Calculated properties

the reaction CH3OH* → CH3O* + H* on Mo(321) precovered with 10.8 F per nm², 1.11 nm² cell; r²SCAN+rVV10//rev-vdW-DF2 (remark: the same calculation in rev-vdW-DF2 missed its lab check on clean surfaces' barriers; any barrier to entering the layer is left out); energy of the transition state relative to the gas-phase reactant -0.15 eV
reaction CH$_{3}$CH$_{2}$I* → CH$_{2}$CH$_{2}$I* + H* on Ru(0001) precovered with 1.3 hfac per nm², 1.59 nm² cell, hfac: hexafluoroacetylacetonate; rev-vdW-DF2 (remark: this method missed its lab check on clean surfaces' barriers; any barrier to entering the layer is left out; a reactant or product has no intact minimum; further bonds break past the saddle); energy of the transition state relative to the gas-phase reactant -1.50 eV